Task: estimate the PBE result for GeO4Si [I-4].
Answer: wavenumber of the lowest-lying optical phonon at the Brillouin zone centre (negative if imaginary) 144.6 1/cm

Q: What does GFN1-xTB (tight binding) give for wurtzite GaAs [P63mc] (+1.2% biaxial strain in the (0001) plane)?
A: The wavenumber of the lowest-lying optical phonon at the Brillouin zone centre (negative if imaginary) is 47.83 1/cm.

Q: What does BLYP give for rock-salt ClLi [Fm-3m] (-2% uniaxial strain along [111])?
A: The wavenumber of the lowest-lying optical phonon at the Brillouin zone centre (negative if imaginary) is 126.8 1/cm.

Q: What does PBE+D3(BJ) give for Ga4N3P [P-43m]?
A: The wavenumber of the lowest-lying optical phonon at the Brillouin zone centre (negative if imaginary) is 160.8 1/cm.

Q: What does r²SCAN+D3(BJ)-ATM give for Al2NP [R3m] (+1.6% uniaxial strain along [1-100], other dimensions held)?
A: The wavenumber of the lowest-lying optical phonon at the Brillouin zone centre (negative if imaginary) is 161.9 1/cm.

Q: What does MACE-MPA-0+D3(BJ) (machine-learned potential) give for HgO [P3221] (+1.5% biaxial strain in the (0001) plane)?
A: The wavenumber of the lowest-lying optical phonon at the Brillouin zone centre (negative if imaginary) is 43.57 1/cm.

Task: estimate the LDA result for PdRuZn2 [Pmm2].
Answer: wavenumber of the lowest-lying optical phonon at the Brillouin zone centre (negative if imaginary) 76.09 1/cm

Q: What does r2SCAN give for AuLa [Cmcm] (at 2 GPa)?
A: The wavenumber of the lowest-lying optical phonon at the Brillouin zone centre (negative if imaginary) is 61.31 1/cm.

Q: What does MACE-MPA-0 (machine-learned potential) give for CaCu4Lu2Zr [R-3m]?
A: The wavenumber of the lowest-lying optical phonon at the Brillouin zone centre (negative if imaginary) is 63.97 1/cm.

Q: What does PBE+D3 give for CdF8Zn3 [Pm-3m]?
A: The wavenumber of the lowest-lying optical phonon at the Brillouin zone centre (negative if imaginary) is -208.9 1/cm.

Task: estimate the MACE-MPA-0 (machine-learned potential) result for InS2Sb [P-6m2].
Answer: wavenumber of the lowest-lying optical phonon at the Brillouin zone centre (negative if imaginary) -31.05 1/cm

Q: What does PET-MAD-S 1.6 (machine-learned potential) give for cuprite Cu2O?
A: The wavenumber of the lowest-lying optical phonon at the Brillouin zone centre (negative if imaginary) is 64.62 1/cm.

Task: estimate the SevenNet-l3i5+D3(BJ) (machine-learned potential) result for Al2SSe [R3m].
Answer: wavenumber of the lowest-lying optical phonon at the Brillouin zone centre (negative if imaginary) 59.22 1/cm

Q: What does SevenNet-0 (machine-learned potential) give for Hf2ZrSnO8 [P-42m]?
A: The wavenumber of the lowest-lying optical phonon at the Brillouin zone centre (negative if imaginary) is -27.41 1/cm.

Q: What does PET-OMat-S (machine-learned potential) give for LaSi2 [P6/mmm]?
A: The wavenumber of the lowest-lying optical phonon at the Brillouin zone centre (negative if imaginary) is 99.18 1/cm.

Task: estimate the r2SCAN result for InN2Sc [P4/mmm] (+1% uniaxial strain along [110]).
Answer: wavenumber of the lowest-lying optical phonon at the Brillouin zone centre (negative if imaginary) 152.6 1/cm